At the rev-vdW-DF2 level, a rhombohedral-stacked MoS₂ bilayer in the AbA BcB configuration (under 8 GPa of vertical compressive stress, atomic planes lettered upward, capitals mark anions) (remark: not checked against measurements; sensitive to the choice of valence shells) shows an interlayer distance between facing atomic planes of 2.530 Å.

According to a collision-limit estimate on ωB97M-V//PBE0-D3(BJ), the gas-phase reaction BCl3(OMe2) → BCl3 + Me2O (remark: not checked against measurements) has a log10 of the upper-bound first-order rate constant (s⁻¹) in the high-pressure limit at 200 °C of 12.3.

At the HSE06 on r²SCAN geometries level, an O atom (bonded to 4 In; 2.70 Å from the defect) at interstitial H (charge -1; as a hydroxyl; nearest metals In at 2.5 Å, Ga at 2.5 Å, In at 2.6 Å, In at 2.6 Å and In at 2.9 Å) in amorphous oxide of In and Ga in the atomic ratio 2:1 (remark: such values missed their lab check; a learned potential made the glass; it may ionize in a larger cell; metals trap two of the electrons, and in HSE06 such forms are almost never as stable as charge +1; includes a lasting rearrangement of the glass) shows a NQCC C_Q for ¹⁷O of -2.42 MHz.

At the transition-state theory on optB88-vdW//r²SCAN+rVV10 level, the reaction [C4H9S]* + HfCpCl3 → Cl* + [C4H9S]Hf(C5H5)Cl2 (HfCpCl3 = trichloro(cyclopentadienyl)hafnium) at a full inhibitor layer of butanethiol (bound by BuSH → C4H9S* + ½ H2; 6.1 per nm²), less one molecule per cell, on bare (111) face of copper (A = 1.48 nm², P = 10 Pa) (remark: not checked against measurements; from a constrained structure, not a true saddle; the top may be a constrained point on the way into the layer; with estimated vibrations) shows an Arrhenius activation energy of the reaction from the adsorbed state at 250 °C of 2.05 eV, a lg(k/s⁻¹) for the reaction starting from the adsorbed state, 250 °C of -7.0 and a log10 of the fraction of impinging molecules that react at 250 °C of -18.5.

At the PBEsol ΔSCF on HSE06 geometries level, an O atom (bonded to 3 Si at 1.82 to 1.86 Å; 4.2 Å from the defect's centre; 1.0 Å into the amorphous SiO2 from the interface at the Si face (0001) of 4H-SiC) at an O vacancy (charge +2; 3.0 Å into the amorphous SiO2 from the interface at the Si face (0001) of 4H-SiC) in a stack of 4H-SiC substrate with its polar faces covered by nitrided SiO₂ (remark: atoms' shifts narrowly missed their lab check; one small model of the interface; not converged with the cell's size) shows an O 1s core-level shift with respect to the mean binding energy in the interior of a-SiO₂ without the defect of 1.80 eV and an initial-state (IS) core-level shift ΔE_IS of O 1s, with the mean binding energy inside the defect-free amorphous SiO₂ taken as zero of 3.02 eV.

At the collision theory for hard spheres 5 Å across level, the insertion reaction MoCl₄ + SiH₂ → Mo(SiH₂Cl)Cl₃ in the gas phase (remark: not checked against measurements; no saddle was found, and the real rate may be far lower; may be far slower at low pressure) shows an upper bound on log10(k_∞/cm³ molecule⁻¹ s⁻¹) at 100 °C of -9.4, an upper bound on log10(k_∞/cm³ molecule⁻¹ s⁻¹) at 200 °C of -9.3, an upper bound on log10(k_∞/cm³ molecule⁻¹ s⁻¹) at 300 °C of -9.3 and an upper bound on log10(k_∞/cm³ molecule⁻¹ s⁻¹) at 400 °C of -9.2.

At the r²SCAN level, a Zn atom (bonded to 4 O at 1.87 to 2.17 Å) in amorphous In-Ga-Zn oxide (In:Ga:Zn = 1:1:2) (defect-free, quenched sample 1) (remark: such values missed their lab check; a learned potential made the glass; the sign means little, as η is near 1) shows an electric quadrupole interaction constant C_Q(⁶⁷Zn) of 28.7 MHz and an asymmetry parameter η of the electric field gradient tensor of 0.92.

According to G0W0@r²SCAN + r²SCAN relaxation energies, Ru at an interstitial site in α-AlF₃ (remark: a lower state may be missing; less sure for a partly filled d or f shell; an unsure finite-size correction; the host's gap may be too narrow; the guest may have taken a host atom's site; not converged with the cell's size; not checked against measurements) has an ε(3+/2+) − E_v of 5.42 eV.

At the LAK + Boltzmann transport with a constant mean free path level, L10 GaTi (r2SCAN-relaxed structure) (remark: not checked against measurements) shows a three-axis-averaged transverse orbital Δρ/ρ(0) at Bℓ = 100 T nm (ℓ the mean free path) of 0.47 %, a three-axis-averaged transverse orbital Δρ/ρ(0) at Bℓ = 1000 T nm (ℓ the mean free path) of 18 %, a longitudinal Lorentz-force magnetoresistance Δρ/ρ_0 (three-axis mean, B × mean free path = 100 T nm) of 0.29 % and a longitudinal Lorentz-force magnetoresistance Δρ/ρ_0 (three-axis mean, B × mean free path = 1000 T nm) of 8.1 %.

According to r²SCAN+rVV10, the reaction Si-C + H2 → Si-H + H-C of one molecule with one Si-C bond in a-SiOCN containing 11 at.% H (Si₄₀O₄₀N₁₈C₁₀H₁₄ cell) (at one 1.98 Å bond picked for a low transition state, with the attacked Si bonded to 2 O, 1 N and 1 C, and the leaving C to 2 H and 2 Si at angles of 97°, 109° and 140° to the bond, in the product) (remark: the glass is a bond-switching model) has a net Bader charge of the silicon atom under attack of 3.09 e, a q_Bader(leaving C) of -0.79 e, a partial charge (Bader) on the attacking H of the molecule of -0.66 e and a Bader charge on the transferred H atom of 0.02 e.

According to r²SCAN+rVV10, the reaction Mg(C5H5)2(g) → MgC5H5* + C5H5* (dissociative adsorption; MgC5H5 goes to the As atom and C5H5 to the Al atom) at two bonded surface atoms (bare Al and bare As) on clean AlAs(110) (1.36 nm² cell) (remark: not checked against measurements) has a ΔE_ads before reaction (negative if bound) of -1.18 eV and a reaction energy relative to the separated reactants, product at the best site found of -1.14 eV.

At the r²SCAN-D4//ωB97X-D3(BJ) level, gaseous Os(OH)2 (name: dihydroxoosmium) (remark: not checked against measurements; a ground state's spin is unsure) shows an adiabatic ionization energy (AIE) of 8.02 eV.